First-principles data

a-In–Ga–Zn–O with cation ratio In:Ga:Zn = 1:4:1, Ga atom (bonded to 4 O at 1.79 to 1.95 Å), sample 7, generated by quenching, no defect introduced by r2SCAN meta-GGA (remark: such values missed their lab check; a learned potential made the glass) -> C_Q(⁷¹Ga) 25.2 MHz, quadrupolar asymmetry parameter ηQ 0.79
OH-terminated α-Al₂O₃(0001) with 15.3 bridging OH nm⁻², gain peak (mostly the bend of OH bonded to two Al and Ru) in the infrared difference spectrum (after less before, reacting groups only, field normal to the surface, 20 cm-1 line width) of the step Ru(chd)(CO)3 → Ru(chd)(CO)2* + CO (chd = 1,3-cyclohexadiene), 1.4 nm² per periodic cell by r2SCAN+rVV10 (remark: such values missed their lab check in r2SCAN+rVV10; the product may have lower forms) -> harmonic frequency 1107 cm-1
individual Ga atom on the (100) surface of Fe by transition-state theory on r2SCAN+rVV10 with RPBE's prefactor (remark: this method missed its lab check on barriers; the prefactor is assumed, and may be tenfold off) -> surface exchange rate per path for the adatom at 25 °C 1.3e-05 s⁻¹, surface exchange rate per path for the adatom at 100 °C 0.045 s⁻¹, surface exchange rate per path for the adatom at 250 °C 460 s⁻¹, surface exchange rate per path for the adatom at 400 °C 77000 s⁻¹
wurtzite CdS (No. 186), rhenium substitutional on cadmium (ReCd) by HSE06 hybrid DFT -> highest stable charge q 3 e, q_min (lowest stable charge state) 0.00 e
HCO* on Al-terminated NiAl(100) by rev-vdW-DF2 (remark: this method missed its lab check) -> formation energy (gas-phase references: CH₄, H₂O, H₂) -0.15 eV
single Nb adatom at a densely packed step edge of Ag(100) by transition-state theory on r2SCAN+rVV10 (remark: this method missed its lab check on barriers; the adatom is metastable, as it's lower once it enters or rearranges the surface; the prefactor is assumed, and may be tenfold off) -> exchange rate per path for step descent at 25 °C 2.9e+06 s⁻¹, exchange rate per path for step descent at 100 °C 4.6e+07 s⁻¹, exchange rate per path for step descent at 250 °C 1.1e+09 s⁻¹, exchange rate per path for step descent at 400 °C 6.3e+09 s⁻¹
otherwise adsorbate-free Si(001)-(2×1), reaction CH3* + H* → CH4(g) (recombinative desorption) at facing atoms of two dimer rows (Si-CH3 and Ge-H), A_cell = 2.36 nm² by rev-vdW-DF2//r2SCAN+rVV10 (remark: not checked against measurements; a bare dimer is flat rather than buckled in some state) -> reaction energy to the separated products 0.78 eV
Y/P co-doped tetragonal Hf₀.₅Zr₀.₅O₂ (P42/nmc) with 3.12% Y and 3.12% P on the cation sites, fully relaxed Hf₁₅Zr₁₅YPO₆₄ supercell, one special quasi-random structure by HSE06 hybrid DFT (remark: not checked against measurements) -> ε∞ (mean) 4.51
Al₃O₃N in the amorphous state, reaction Al-N + H2 → Al-H + H-N of one molecule with one Al-N bond, at one 1.92 Å bond picked for a low transition state, with the attacked Al bonded to 1 O and 3 N, and the leaving N to 4 Al at angles of 101°, 106° and 133° to the bond, with the molecule beside it, before it reacts by r2SCAN+rVV10 (remark: a learned potential made the glass) -> Al–N distance (attacked atom to leaving atom) 1.93 Å, distance of the molecule's attacking hydrogen atom from the attacked aluminum atom 3.13 Å, distance between the attacking H of the molecule and the transferred H 0.74 Å, distance between the leaving-group nitrogen and the transferring hydrogen 2.73 Å
hydroxylated anatase TiO2(001), with 4.7 terminal OH per nm², reaction O-H* + Ti(C5Me5)(OMe)3 → O-Ti(C5Me5)(OMe)2* + MeOH (first ligand exchange), 1.28 nm² cell by r2SCAN+rVV10 (remark: not checked against measurements) -> precursor-state adsorption energy before reaction (negative = bound) -1.38 eV, net reaction energy including product desorption, from separated reactants to separated products -0.53 eV, overall reaction energy at the best site found, separated reactants to separated products -1.02 eV, reaction energy from separated reactants to adsorbed products, before desorption -1.17 eV, E_des (product) 0.64 eV
clean InAs(110), reaction H2Se(g) → SeH* + H* (dissociative adsorption; SeH goes to the In atom and H to the As atom) at two bonded surface atoms (bare In and bare As), 1.57 nm² cell by r2SCAN+rVV10 -> R(Se-In) in the transition-state geometry, new bond 2.72 Å, R(H-As) in the transition-state geometry, new bond 1.72 Å, TS bond length of the Se–H bond that is cleaved 1.95 Å, lower bound on ν_imag at the transition state 648 cm-1
c-CH₂CH₂CH₂CH₂CH₂CH₂ on RuAl(110) with mixed Al/Ru termination by rev-vdW-DF2 -> change in zero-point energy upon adsorption -0.06 eV, q_ads (Bader) 0.00 e, work function shift on adsorption at 1 adsorbate per 1.01 nm² -0.68 eV, top harmonic vibrational frequency of the adsorbed species 2978 cm-1
amorphous gallium zinc oxide with an atomic Ga:Zn ratio of 2:1, Ga atom (bonded to 4 O; 3.17 Å from the defect) at interstitial H (charge -1; as H on metal; nearest metals Ga at 1.6 Å, Ga at 2.5 Å, Ga at 2.9 Å, Ga at 3.0 Å and Ga at 3.2 Å) by HSE06 on r2SCAN geometries (remark: such values missed their lab check; a learned potential made the glass; usually not the lowest form at this charge) -> C_Q(⁷¹Ga) 18.8 MHz
Sc single atom on free-standing 1L h-BN with a four-atom vacancy cluster (one N plus three neighbours) terminated by 6 H, one per rim atom by HSE06+rVV10 on r2SCAN+rVV10 geometries (remark: the same calculation in r2SCAN+rVV10 missed its lab check; a lower state that displaces an atom of the sheet isn't counted) -> E_bind at the most favourable binding site, free-atom reference, positive when bound 0.37 eV, lowest-energy-site energy with respect to an adatom on the pristine monolayer -0.08 eV
non-crystalline Al₂O₃ on (001)-oriented SnO, Al atom (bonded to 4 O at 1.87 to 1.94 Å and 1 Sn at 2.66 Å; 1.3 Å from the defect's centre; 0.6 Å into the amorphous Al2O3 from the interface) at a regular Sn-Al bond with added H (charge +1; 0.3 Å into the SnO from the interface) in a stack by r2SCAN ΔSCF on HSE06+D3(BJ) geometries (remark: atoms' shifts narrowly missed their lab check; one small model of the interface; the passivant doesn't stay bonded at the defect; the named bond stays whole, and another breaks; the frozen core made Al's shifts 12% off in test molecules) -> Al 2p core-level shift with respect to the mean binding energy in the interior of a-Al₂O₃ without the defect 0.62 eV
the product complex of the gas-phase ligand exchange Ga(C2H5)3 + Ga(CH3)3 → Ga(C2H5)2(CH3) + Ga(C2H5)(CH3)2, singlet by r2SCAN-D4//ωB97X-D3(BJ) (remark: not checked against measurements) -> relative enthalpy at 298 K (vs. separated reactants) -45.1 kJ/mol